Simulation summary

rev-vdW-DF2 predicts that the transition state for diffusion of B into the Mo/Si-terminated tetragonal MoSi2(110) surface (between the most stable adsorbed and absorbed (≤ 2.15 Å deep) states of B, at 1.9 atoms/nm²) (remark: the highest saddle may be that of a move along the surface; the saddle leads to a state with a displaced host atom) has a B vibrational frequency (lower of two transverse modes, frozen lattice) of 286 cm^-1 and a higher of the two B vibrational frequencies perpendicular to the path (host atoms fixed) of 909 cm^-1.
PBEsol + Landauer transport gives Ni at the Σ11 (332)[1-10] symmetric tilt grain boundary in bcc Mo (substituting for Mo, 1.07 solute atoms per nm²) (remark: the same calculation in r2SCAN missed its lab check on pure metals' clean boundaries; may not be converged) a solute contribution to the specific grain boundary resistance of -0.081 fΩ m², a resistance-area product of 0.804 fΩ m², a mean probability of electron backscattering at the interface of 50.1 % and a Landauer conductance per unit area of 0.6227 ×10¹⁵ S/m².
HSE06 on r2SCAN geometries gives an O atom (bonded to 2 In and 1 Zn; to 2 In and 2 Zn without the defect; 2.54 Å from the defect) at an O vacancy holding one H (charge +1; as H on metal; the missing O was bonded to 3 In and 1 Zn; nearest metals Zn at 2.0 Å, In at 2.1 Å, In at 2.2 Å, In at 2.8 Å and In at 3.5 Å) in amorphous In-Zn mixed oxide with a molar In-to-Zn ratio of 2:1 (remark: such values missed their lab check; a learned potential made the glass) a nuclear quadrupole coupling constant C_Q of ¹⁷O of 5.11 MHz.
HSE gives the vacancy-F pair (Vac_Ga–F_O) in β-Ga2O3 (charge -1, spin 1/2, on the Ga site with 4 O at a mean 1.84 Å and the O site with 3 Ga at a mean 1.91 Å, about Cs symmetry, nucleus: F with 2 Ga at 1.95 to 1.96 Å, part of the defect, 7.44 Å from the atom with the most spin) (remark: in a test radical the isotropic part was over 25% off the all-electron value) a smallest-magnitude ¹⁹F HFC tensor principal component of -0.12 MHz, a middle-magnitude ¹⁹F HFC tensor principal component of 0.40 MHz, a ¹⁹F hyperfine A-tensor eigenvalue with the largest absolute value of 0.65 MHz and a core-polarisation correction to a_iso(¹⁹F) of -0.02 MHz.
ωB97M-V/C-PCM//B3LYP-D4 predicts that the H3PO4 + Hf(OH)3(OHfF3) reaction yielding P(O)(OH)2(OHfF3) + Hf(OH)4 in water (un-ionized molecules at 1 M in pure water, without explicit solvation) (remark: checked against only a few measurements) has a G(products) − G(reactants) at 25 °C of 19.1 kJ/mol.
HSE06//r2SCAN+rVV10 gives the removal of one surface atom as SiHCl2(g) on Si(111) with a full top-site H termination (one H per top Si atom) after adsorbing 1.7 HCl per nm² (A = 1.15 nm² per surface cell) (remark: not checked against measurements; a rebuilt layer, which a real surface needn't reach; an upper bound) a removal energy at the easiest site found, with any ligands taken from the surface of 2.75 eV.
r2SCAN+rVV10 gives a top La atom (originally bonded to 9 F) carrying 3 tfac (the surface has 3 F fewer; tfac = trifluoroacetylacetonate) on (0001) LaF3 surface (A = 1.33 nm² per surface cell) (remark: a state may be metastable) a Bader atomic charge of La of 2.40 e, a total Bader charge of the ligands of -2.35 e, an outward displacement Δz of the lanthanum atom of 0.13 Å, a shortest La-surface bond distance, d_min of 2.41 Å and a number of remaining La–surface bonds of 7.
transition-state theory on r2SCAN+rVV10 predicts that the ligand transfer Cl* + SiI(CH3)3 → I* + SiCl(CH3)3, which hands I to a top Hf atom (originally bonded to 4 O and 3 Cl) on chlorinated monoclinic HfO2(-111), with 9.2 Cl per nm² (1.31 nm² cell) (remark: this method missed its lab check on barriers; a lower path may exist; includes the strain of a crowded layer) has a log10 of the rate per empty site in s⁻¹ for gas-phase reactant at 1 Torr crossing the barrier at 150 °C of -20.9, a log10 of the rate per empty site in s⁻¹ for gas-phase reactant at 1 Torr crossing the barrier at 250 °C of -16.9, a log10 of the rate per empty site in s⁻¹ for gas-phase reactant at 1 Torr crossing the barrier at 350 °C of -14.1, a log10 of the kinetic constant in s⁻¹ for the adsorbed molecule passing over the barrier at 150 °C of -13.0, a log10 of the kinetic constant in s⁻¹ for the adsorbed molecule passing over the barrier at 250 °C of -8.2 and a log10 of the kinetic constant in s⁻¹ for the adsorbed molecule passing over the barrier at 350 °C of -5.0.
rev-vdW-DF2 gives Ti(C6H6)2 on C6H6-covered C54 TiSi2(111) (Si-terminated, initially 1.7 C6H6/nm²) (lateral cell area: 1.82 nm²) (remark: this method missed its lab check on clean surfaces) a surface binding energy of the adsorbate, Eb (negative if bound) of -1.25 eV.
r2SCAN+rVV10//rev-vdW-DF2 predicts that the reaction Rh(CH3)(PF3)2* + H* → Rh(PF3)2* + CH4* on Rh(100) (remark: the same calculation in rev-vdW-DF2 missed its lab check; a bond is so stretched that an adsorbate may be little more than its pieces; the barrier may be far too high, as the path may not begin at the reactant's lowest pose) has an E_act vs. separately adsorbed reactants of 0.86 eV.
ωB97X-D3(BJ) predicts that gaseous Cu(MeCp)2⁻ (singlet, anion of: bis(methylcyclopentadienyl)copper) has an energy of zero-point vibrations of 5.969 eV.
r²SCAN predicts that substitutional Na on the Al site at a pure-edge threading dislocation (b = a) in AlN (P63mc, #186) (Burgers vector 1/3⟨11-20⟩, line along [0001], glide plane (1-100), core structure: 4 ring, one defect per 10.0 Å of line) (remark: this method missed its lab check in Si; the clean core has a lower form, which was corrected for) has a binding energy to the dislocation (positive = attractive) at a Fermi level 0.56 eV above the VBM of 3.29 eV and a binding energy to the dislocation (positive = attractive) at a Fermi level 3.09 eV above the VBM of 3.00 eV.
r2SCAN on HSE06 geometries gives the Na-N pair (Na_Mg–N_O) in MgO (charge +1, spin 1/2, about Cs symmetry, nucleus: Mg with 6 O at 2.04 to 2.26 Å, 3.01 Å from the atom with the most spin, mean of 2 alike) (remark: this charge is never the stable one) an e²qQ/h for ²⁵Mg of 5.45 MHz and an atomic spin population (Voronoi partitioning) of 0.005 electrons.
LAK on r2SCAN geometries gives a Zn atom (bonded to 4 O; 3.59 Å from the defect) at an O vacancy (charge +2; the missing O was bonded to 1 In, 1 Ga and 1 Zn; nearest metals Ga at 2.2 Å, In at 2.5 Å, Zn at 2.6 Å, In at 3.1 Å and Ga at 3.5 Å) in In-Ga-Zn oxide (amorphous, 3:2:1 metal atomic ratio) (remark: such values missed their lab check; a learned potential made the glass) a C_Q (e²qQ/h) of ⁶⁷Zn of 16.3 MHz.
HSE gives O_i near the SiO2/Si-strained Si0.5Ge0.5(001) interface (depth 1.7 Å in Si0.5Ge0.5 (interface 1), 2-fold Si coordination for q = 0, 3-fold for q = -2) (remark: one site in one model; one charge is only metastable; its depth differs with its charge; this method missed its lab check; includes rebonding) a trap energy ET − Ev in Si0.5Ge0.5 band-edge reference, vertical transition -1 → 0 of -0.15 eV, a Franck-Condon relaxation energy in charge state 0 after the vertical transition from -1 of 4.49 eV and a mass-weighted distortion ΔQ (0/-1) of 16.1 amu^½ Å.
r2SCAN molecular dynamics predicts that one impact of a neutral 5 eV F atom on clean Cu(111) surface (impacting along the normal, in-plane distances 0.71 Å and 1.90 Å from two uppermost Cu atoms, at 0 K) (remark: one trajectory, not a mean) has a maximum depth d_max of F below the topmost host atom (negative above it) of -1.02 Å and a closest-approach distance r_min of the projectile to any copper atom of 1.36 Å.
r²SCAN gives a regular Ge-Ge bond with added H near the interface of GeO2 on Ge(001) (1.1 Å into the Ge from interface 1) (remark: one site in one model; the passivant doesn't stay bonded at the defect; the defect moves or rebonds away from this site; this method missed its lab check) an O-H bond length, charge state -1 of 0.973 Å, a harmonic O-H stretching-mode wavenumber (q = -1) of 3557 cm^-1, an anharmonic O–H stretch-mode frequency at charge state -1 of 3313 cm^-1, a harmonic O-D bond-stretching wavenumber, charge state q = -1 of 2590 cm^-1 and an O-D stretch frequency including anharmonicity, defect charge -1 of 2461 cm^-1.
rev-vdW-DF2 gives Al(C2H5)3* dissociation to Al(C2H5)2* and C2H5* on the Al-terminated RuAl(100) surface at a precoverage of 11.2 F nm⁻² (lateral cell area: 1.07 nm²) (remark: this method missed its lab check on clean surfaces' barriers; the layer rearranges into a higher form than its reference, and a lower one may exist; any barrier to entering the layer is left out) an apparent activation barrier, referenced to the gas-phase reactant of -1.40 eV.
ωB97M-V//ωB97X-D3(BJ) predicts that the gas-phase protolysis Ti(N(CH3)2)2Cl2 + CH3OH → Ti(N(CH3)2)2(CH3O)Cl + HCl (remark: this method missed its lab check on transition metals' reaction enthalpies) has an enthalpy change from reactants to products at 298 K of 16.0 kJ/mol, a reaction Gibbs energy ΔrG at 100 °C and 1 bar of 23.0 kJ/mol, a reaction Gibbs energy ΔrG at 200 °C and 1 bar of 25.4 kJ/mol, a reaction Gibbs energy ΔrG at 300 °C and 1 bar of 27.8 kJ/mol and a reaction Gibbs energy ΔrG at 400 °C and 1 bar of 30.2 kJ/mol.
HSE predicts that V_O in a-In-Sn-O (In:Sn = 5:1) (O coordination 3 In + 1 Sn, mean of 4 sites, Fermi level at EC, versus ½O2) (remark: a learned potential made the glass; not checked against measurements; some of its traps are shallow in r2SCAN, and may ionise in a larger cell; at some sites another trap is over 1 eV lower) has an E_f (q = 0) of 3.48 eV.
HSE06-D3//r2SCAN+rVV10 predicts that Ta(NtBu)(NEt2)3 adsorbed on bare GaN(10-10) (adsorbed as the whole molecule, 0.55 per square nanometre) (remark: not checked against measurements; partly dissociated, with a bond stretched by over 18%) has an adsorption energy, negative when adsorption is favourable of -4.03 eV.
r2SCAN with half a core hole predicts that an O atom (neighbours Ga at 1.86 Å (which has 4 O), Ga at 1.89 Å (4 O), In at 2.17 Å (6 O)) in amorphous In-Ga mixed oxide with a molar In-to-Ga ratio of 1:2 (quenched sample no. 7, free of defects, convolved with a 1 eV broadening function, energies calibrated on the observed peak of ZnO) (remark: not checked against measurements; a learned potential made the glass) has an O K-edge absorption cross section at the 1st of 2 peaks of 1.09 Mb and an O K-edge absorption cross section at the 2nd of 2 peaks of 1.16 Mb.
r2SCAN+rVV10 + harmonic transition-state theory on rescaled rev-vdW-DF2 geometries and vibrations gives out-diffusion of F at the tetragonal WSi2(112) surface with Si termination (4 F adatoms per cell (4.8 nm⁻²), the most weakly bound one resurfacing from its preferred site at most 2.15 Å deep to its preferred surface site while the rest remain adsorbed) (remark: not checked against measurements; a host atom moved far off its site; the saddle leads to a state with another adatom moved) a lg(k/s⁻¹) at 200 °C of 0.6, a lg(k/s⁻¹) at 300 °C of 2.8 and a lg(k/s⁻¹) at 400 °C of 4.3.
B3LYP-D4/C-PCM predicts that the first intermediate in the aqueous cleavage of the Ge-Ge bond of GeH(GeH3)(OH)-GeH3 (a cluster model of germanium) by HF with H3O⁺ (3 further explicit waters, etchant at 1 mol/L, its parts already together, associative path; at this point: adduct) has a Ge–Ge distance to the leaving group of 2.441 Å, a Ge–F distance to the incoming group of 1.916 Å and an angle θ between the newly formed bond and the bond to the leaving group (LG) of 98 °.